Simulation summary

crystal & symmetry & case & theory & cell volume per atom [Å³ per atom] \\
\hline
tetragonal Ni$_{2}$PdPtSi$_{2}$ & P4mm, No. 99 & +0.8% strain applied along the [001] axis & r2SCAN meta-GGA & 12.6 \\